Simulation summary

AuIn₂Ir (Fm-3m, #225) by DFT-HSE06 → computed E_g 0.00 eV
SbSc₂Se (P4/mmm, #123) by DFT-r2SCAN → density of states N(E) averaged over approximately E_F ± 0.2 eV 0.465 states/eV per atom, mean Fermi speed 5.468 10⁵ m/s, isotropic shear modulus μ (Hill approximation) 47.08 GPa, E_VRH 117.2 GPa, elastic constant C11 133.5 GPa, elastic constant C12 69.89 GPa
Br₃ClCs₂Pd (Amm2, #38) by PBEsol+SOC (remark: doubtful: it includes the strain energy of another functional's geometry) → formation enthalpy -1.36 eV per atom
Sr2AlNbO6 (Fm-3m), +0.8% uniaxial strain along [110] by DFT-r2SCAN → mass per unit volume 5.477 g cm⁻³, average distance from each atom to its closest neighbor 2.088 Å, minimum distance from Sr to its nearest neighbors 2.750 Å, maximum distance from Sr to its first-shell neighbors 2.776 Å, mean transverse normal strain -0.182 %
Mn4InAl (Cmmm) by DFT-PBEsol → incompressibility 194 GPa
MnNa₂SnTe₄ (P-4, #81) by DFT-r2SCAN (remark: doubtful: it relaxed to a cell whose proportions differ from the given one's by over 8%) → formation enthalpy -0.67 eV per atom
Al₂CuRu (R3m, #160) by DFT-HSE06 → density of states N(E) averaged over approximately E_F ± 0.2 eV 0.316 states/eV per atom
Se₄Tl₃V (I-43m, #217), +1.5% equibiaxial strain in (111) by DFT-HSE06 → computed direct gap E_g,dir 2.352 eV
Y2RuMg (P4/mmm) by MACE-MPA-0 (machine-learned potential) (remark: without LO-TO splitting) → highest optical phonon frequency at Γ 189 1/cm
HfMo₃Nb₂ (Amm2, #38) by HSE12s → computed E_g 0.00 eV
GeHf₂O₈Sn (I-4m2, #119) by DFT (LDA) (remark: doubtful: it includes the strain energy of another functional's geometry) → formation enthalpy -2.84 eV per atom
C₂NbV (R-3m, #166) by DFT-PBEsol → density of states N(E) averaged over approximately E_F ± 0.2 eV 0.432 states/eV per atom, mean Fermi speed 4.862 10⁵ m/s, polarization-averaged intraband plasma energy 5.425 eV, ab-plane unscreened plasma frequency 5.601 eV, Drude plasma energy ħω_p along the c axis 5.056 eV, direction-averaged ρλ 9.053 10⁻¹⁶ Ω m²